| Crystal | Symmetry | Theory | Remark | Result |
|---|---|---|---|---|
| YAlCO | No. 166 | SevenNet-l3i5+D3(BJ) (machine-learned potential) | - | modulus of rigidity (Hill average) 93.46 GPa; Hill Young's modulus E$_{H}$ 235.4 GPa; c$_{11}$ 287.5 GPa; c$_{12}$ 89.03 GPa; c$_{13}$ 108.6 GPa; c$_{33}$ 278.7 GPa |
| HfTa$_{3}$Ga$_{2}$N$_{2}$ | No. 156 | SevenNet-0 (machine-learned potential) | doubtful: it relaxed to a cell whose proportions differ from the given one's by over 8% | modulus of rigidity (Hill average) 53.89 GPa; Hill Young's modulus E$_{H}$ 147.7 GPa; c$_{11}$ 248.0 GPa; c$_{12}$ 136.8 GPa; c$_{13}$ 171.0 GPa; c$_{33}$ 270.0 GPa |
| PdPtAgGa | No. 139 | SevenNet-l3i5 (machine-learned potential) | - | modulus of rigidity (Hill average) 29.73 GPa; Hill Young's modulus E$_{H}$ 83.44 GPa; frequency of the highest optical mode at Γ in the computed cell 209.8 1/cm; formation energy referenced to the P4/mmm phases of Pt$_{2}$AgGa and Pd$_{2}$AgGa -1.295 meV per atom; ν$_{H}$ 0.403; polycrystalline longitudinal elastic wave velocity v$_{l}$ 3.835 km s⁻¹ |
| SnGe$_{3}$STe$_{3}$ | No. 6 | r2SCAN | - | modulus of rigidity (Hill average) 19.26 GPa; Hill Young's modulus E$_{H}$ 47.56 GPa; ν$_{H}$ 0.234; polycrystalline longitudinal elastic wave velocity v$_{l}$ 3.163 km s⁻¹; polycrystalline shear wave velocity 1.863 km s⁻¹ |
| Zn$_{5}$S$_{4}$Te | No. 156 | PBEsol | - | modulus of rigidity (Hill average) 30.89 GPa; Hill Young's modulus E$_{H}$ 80.78 GPa; c$_{11}$ 113.8 GPa; c$_{12}$ 50.95 GPa; c$_{13}$ 40.85 GPa; c$_{33}$ 137.0 GPa |
| SrCdSi | No. 194 | HSE06 | - | modulus of rigidity (Hill average) 35.75 GPa; Hill Young's modulus E$_{H}$ 85.05 GPa; c$_{11}$ 122.2 GPa; c$_{12}$ 30.39 GPa; c$_{13}$ 21.22 GPa; c$_{33}$ 54.30 GPa |
| MgZn$_{3}$STe$_{3}$ | No. 160 | PET-MAD-S 1.6 (machine-learned potential) | - | modulus of rigidity (Hill average) 21.38 GPa; Hill Young's modulus E$_{H}$ 55.88 GPa; c$_{11}$ 80.08 GPa; c$_{12}$ 31.95 GPa; c$_{13}$ 29.37 GPa; c$_{33}$ 93.67 GPa |
| Ga$_{5}$P$_{4}$As | No. 44 | GFN1-xTB (tight binding) | - | modulus of rigidity (Hill average) 37.03 GPa; Hill Young's modulus E$_{H}$ 93.71 GPa; ν$_{H}$ 0.265; empirical Vickers hardness estimate 5.592 GPa; polycrystalline longitudinal elastic wave velocity v$_{l}$ 5.387 km s⁻¹; polycrystalline shear wave velocity 3.045 km s⁻¹ |
| Ga5NP4 | I-4 | PET-OMAD-S (machine-learned potential) | - | modulus of rigidity (Hill average) 53.02 GPa; Hill Young's modulus E$_{H}$ 133.6 GPa; c$_{11}$ 151.2 GPa; c$_{12}$ 55.78 GPa; c$_{13}$ 69.29 GPa; c$_{33}$ 142.0 GPa |
| Ni$_{3}$V$_{2}$O$_{8}$ (nickel orthovanadate) | No. 2 | CHGNet 0.3.0 (machine-learned potential) | - | modulus of rigidity (Hill average) 16.36 GPa; Hill Young's modulus E$_{H}$ 43.59 GPa; ν$_{H}$ 0.332; polycrystalline longitudinal elastic wave velocity v$_{l}$ 3.956 km s⁻¹; polycrystalline shear wave velocity 1.984 km s⁻¹; Θ$_{D}$ (elastic) 285.6 K |
| RePt$_{3}$ | No. 139 | MACE-MPA-0 (machine-learned potential) | - | modulus of rigidity (Hill average) 132.4 GPa; Hill Young's modulus E$_{H}$ 349.6 GPa; c$_{11}$ 461.3 GPa; c$_{12}$ 238.6 GPa; c$_{13}$ 262.1 GPa; c$_{33}$ 471.6 GPa |
| B$_{4}$P$_{2}$AsSb | No. 156 | PET-OMat-S (machine-learned potential) | - | modulus of rigidity (Hill average) 112.3 GPa; Hill Young's modulus E$_{H}$ 262.2 GPa; c$_{11}$ 288.3 GPa; c$_{12}$ 64.24 GPa; c$_{13}$ 31.92 GPa; c$_{33}$ 349.7 GPa |
| Na$_{3}$Ag$_{3}$SbAs | No. 160 | PET-OMat-S+D3(BJ) (machine-learned potential) | - | modulus of rigidity (Hill average) 11.67 GPa; Hill Young's modulus E$_{H}$ 31.41 GPa; frequency of the highest optical mode at Γ in the computed cell 246.7 1/cm; formation energy referenced to the R$\bar{3}$m phases of Na$_{3}$Ag$_{3}$Sb$_{2}$ and Na$_{3}$Ag$_{3}$As$_{2}$ 3.992 meV per atom; ν$_{H}$ 0.345; polycrystalline longitudinal elastic wave velocity v$_{l}$ 3.072 km s⁻¹ |
| In$_{3}$GaSb$_{4}$ | No. 6 | PBEsol | - | modulus of rigidity (Hill average) 21.30 GPa; Hill Young's modulus E$_{H}$ 55.05 GPa; ν$_{H}$ 0.292; empirical Vickers hardness estimate 3.217 GPa; polycrystalline longitudinal elastic wave velocity v$_{l}$ 3.579 km s⁻¹; polycrystalline shear wave velocity 1.940 km s⁻¹ |
| CsRbLi$_{2}$Te$_{2}$ | No. 99 | PET-OMat-S (machine-learned potential) | - | modulus of rigidity (Hill average) 9.32 GPa; Hill Young's modulus E$_{H}$ 23.41 GPa; c$_{11}$ 32.19 GPa; c$_{12}$ 8.98 GPa; c$_{13}$ 10.22 GPa; c$_{33}$ 22.26 GPa |
| CsKAgF$_{5}$ | No. 47 | PET-MAD-S 1.6 (machine-learned potential) | - | modulus of rigidity (Hill average) 6.39 GPa; Hill Young's modulus E$_{H}$ 17.50 GPa; frequency of the highest optical mode at Γ in the computed cell 516.8 1/cm; ν$_{H}$ 0.370; polycrystalline longitudinal elastic wave velocity v$_{l}$ 2.818 km s⁻¹; polycrystalline shear wave velocity 1.279 km s⁻¹ |
| W5Al | P4/mmm | PET-OMat-S (machine-learned potential) | - | modulus of rigidity (Hill average) 98.60 GPa; Hill Young's modulus E$_{H}$ 261.6 GPa; c$_{11}$ 358.0 GPa; c$_{12}$ 196.8 GPa; c$_{13}$ 198.0 GPa; c$_{33}$ 362.4 GPa |
| V$_{2}$MoPd | No. 129 | MACE-MPA-0 (machine-learned potential) | - | modulus of rigidity (Hill average) 61.49 GPa; Hill Young's modulus E$_{H}$ 168.4 GPa; c$_{11}$ 324.7 GPa; c$_{12}$ 158.9 GPa; c$_{13}$ 163.1 GPa; c$_{33}$ 317.9 GPa |
| YZrCu$_{2}$Ge$_{2}$ | No. 187 | PET-MAD-S 1.6 (machine-learned potential) | - | modulus of rigidity (Hill average) 58.79 GPa; Hill Young's modulus E$_{H}$ 150.4 GPa; c$_{11}$ 210.3 GPa; c$_{12}$ 79.11 GPa; c$_{13}$ 81.33 GPa; c$_{33}$ 138.6 GPa |
| KLu$_{2}$NbO$_{6}$ | No. 12 | PBEsol | - | modulus of rigidity (Hill average) 45.63 GPa; Hill Young's modulus E$_{H}$ 121.4 GPa; ν$_{H}$ 0.330; polycrystalline longitudinal elastic wave velocity v$_{l}$ 4.980 km s⁻¹; polycrystalline shear wave velocity 2.509 km s⁻¹ |
| In$_{5}$N$_{4}$Sb | No. 82 | GFN1-xTB (tight binding) | - | modulus of rigidity (Hill average) 16.07 GPa; Hill Young's modulus E$_{H}$ 44.45 GPa; c$_{11}$ 82.71 GPa; c$_{12}$ 50.70 GPa; c$_{13}$ 54.02 GPa; c$_{33}$ 90.52 GPa |
| Ga$_{5}$PAs$_{3}$Sb | No. 160 | PBEsol | - | modulus of rigidity (Hill average) 38.96 GPa; Hill Young's modulus E$_{H}$ 97.73 GPa; c$_{11}$ 122.8 GPa; c$_{12}$ 42.36 GPa; c$_{13}$ 32.68 GPa; c$_{33}$ 135.5 GPa |
| Cu$_{2}$In$_{4}$SbPTe$_{4}$ | No. 21 | PBEsol | - | modulus of rigidity (Hill average) 21.98 GPa; Hill Young's modulus E$_{H}$ 57.72 GPa; ν$_{H}$ 0.313; polycrystalline longitudinal elastic wave velocity v$_{l}$ 3.720 km s⁻¹; polycrystalline shear wave velocity 1.941 km s⁻¹; Θ$_{D}$ (elastic) 208.9 K |
| ZnGa$_{2}$SnN$_{4}$ | No. 25 | PBEsol | - | modulus of rigidity (Hill average) 79.75 GPa; Hill Young's modulus E$_{H}$ 205.5 GPa; ν$_{H}$ 0.288; polycrystalline longitudinal elastic wave velocity v$_{l}$ 6.497 km s⁻¹; polycrystalline shear wave velocity 3.544 km s⁻¹; Θ$_{D}$ (elastic) 508.4 K |
| Sr4B2O6BrCl | P3m1 | MACE-MPA-0+D3(BJ) (machine-learned potential) | - | modulus of rigidity (Hill average) 28.24 GPa; Hill Young's modulus E$_{H}$ 73.43 GPa; c$_{11}$ 135.4 GPa; c$_{12}$ 50.70 GPa; c$_{13}$ 28.67 GPa; c$_{33}$ 85.59 GPa |
| Cs$_{2}$KLa$_{3}$Te$_{6}$ | No. 12 | PET-MAD-S 1.6 (machine-learned potential) | - | modulus of rigidity (Hill average) 14.65 GPa; Hill Young's modulus E$_{H}$ 36.55 GPa; ν$_{H}$ 0.247; polycrystalline longitudinal elastic wave velocity v$_{l}$ 2.990 km s⁻¹; polycrystalline shear wave velocity 1.733 km s⁻¹; Θ$_{D}$ (elastic) 164.5 K |
| K$_{3}$H$_{2}$Br | No. 164 | LDA | - | modulus of rigidity (Hill average) 10.54 GPa; Hill Young's modulus E$_{H}$ 26.21 GPa; c$_{11}$ 29.33 GPa; c$_{12}$ 10.65 GPa; c$_{13}$ 11.42 GPa |
| calcium nickel platinum nitride (Ca2NiPtN) | P4/mmm | PET-OMat-S (machine-learned potential) | - | modulus of rigidity (Hill average) 44.59 GPa; Hill Young's modulus E$_{H}$ 113.9 GPa; c$_{11}$ 136.1 GPa; c$_{12}$ 34.70 GPa; c$_{13}$ 46.38 GPa; c$_{33}$ 287.6 GPa |
| In$_{3}$GaAl$_{2}$As$_{6}$ | No. 156 | PBEsol | - | modulus of rigidity (Hill average) 30.64 GPa; Hill Young's modulus E$_{H}$ 78.84 GPa; c$_{11}$ 105.2 GPa; c$_{12}$ 44.72 GPa; c$_{13}$ 31.82 GPa; c$_{33}$ 126.6 GPa |
| GaAsSSe$_{3}$ | No. 1 | PET-MAD-S 1.6 (machine-learned potential) | - | modulus of rigidity (Hill average) 13.66 GPa; Hill Young's modulus E$_{H}$ 33.58 GPa; ν$_{H}$ 0.229; polycrystalline longitudinal elastic wave velocity v$_{l}$ 3.021 km s⁻¹; polycrystalline shear wave velocity 1.791 km s⁻¹; Θ$_{D}$ (elastic) 197.2 K |
| In$_{3}$Ga$_{2}$B$_{2}$Bi$_{7}$ | No. 160 | PET-OMAD-S (machine-learned potential) | - | modulus of rigidity (Hill average) 14.38 GPa; Hill Young's modulus E$_{H}$ 38.78 GPa; c$_{11}$ 56.75 GPa; c$_{12}$ 30.37 GPa; c$_{13}$ 32.54 GPa; c$_{33}$ 85.44 GPa |
| In6N5As | P31m | GFN1-xTB (tight binding) | - | modulus of rigidity (Hill average) 23.06 GPa; Hill Young's modulus E$_{H}$ 62.37 GPa; c$_{11}$ 102.8 GPa; c$_{12}$ 52.38 GPa; c$_{13}$ 52.21 GPa; c$_{33}$ 115.0 GPa |